| compound | space group | theory | result |
|---|---|---|---|
| AlGaIr2Co2Hf2 | P-4m2 | r²SCAN | total DOS at the Fermi energy calculated with SOC 0.27 per eV per atom |
| VCs2Cl6 | I4/mmm | HSE | theoretical Eg (direct) 2.41 eV |
| NiBa3C4 | C2/m | r²SCAN | plasma frequency ωp 2.74 eV; √⟨v_F²⟩ 3.85 ×10⁵ m/s; ρλ 27.6 ×10⁻¹⁶ Ω m²; minimum plasma frequency 2.12 eV; maximum plasma frequency 3.25 eV; best-axis ρλ 18.9 ×10⁻¹⁶ Ω m² |
| Sn4Pd4Y3 | Immm | r²SCAN | Im ε_inter at ħω = 3 eV 13; Im ε_inter at ħω = 5 eV 7.5 |